Simulation summary

HSE06+D3(BJ) predicts that ZrSnPt3Se10 in P3m1 has a formation enthalpy of -0.68 eV/atom. DFT (LDA) predicts that trigonal W2MoVTe8 in P3m1, no. 156 (remark: doubtful: it includes the strain energy of another functional's geometry) has a formation enthalpy of -0.19 eV/atom. DFT-PBEsol predicts that monoclinic IrNiFe2Ag3 in Cm, no. 8 has a formation enthalpy of 0.30 eV/atom. OFR2 predicts that orthorhombic dicobalt boride (Co2B) in Fddd, no. 70 (remark: doubtful: it includes the strain energy of another functional's geometry) has a formation enthalpy of -0.26 eV/atom. TPSS predicts that tetragonal Ni2CuSn in P4/mmm, no. 123 (remark: doubtful: it includes the strain energy of another functional's geometry) has a formation enthalpy of -0.15 eV/atom. PET-OMat-S (machine-learned potential) gives triclinic Ag2Ga2SSe3 in P1, no. 1 (ordered P1 structure with 50% unlike-atom pairs) a formation enthalpy of -0.35 eV/atom. DFT-HSE06 predicts that trigonal PdAg2Cu3Sn6 in P3m1, no. 156 (remark: doubtful: it includes the strain energy of another functional's geometry) has a formation enthalpy of -0.09 eV/atom. DFT-HSE06 gives rhombohedral BeCd6S7 in R3m, no. 160 a formation enthalpy of -0.73 eV/atom. rev-vdW-DF2 predicts that rhombohedral TiSn2S6 in R-3, no. 148 has a formation enthalpy of -0.75 eV/atom. mBEEF gives monoclinic C2H9N4S4P in Cc, no. 9 (remark: doubtful: it includes the strain energy of another functional's geometry) a formation enthalpy of -0.23 eV/atom. DFT-HSE06 predicts that monoclinic Ti2MnPt2CoAl2 in C2, no. 5 (remark: not the ground state; doubtful: it includes the strain energy of another functional's geometry) has a formation enthalpy of -0.81 eV/atom. DFT-r2SCAN gives trigonal HfZr3Ti3Ga in P3m1, no. 156 a formation enthalpy of -0.06 eV/atom.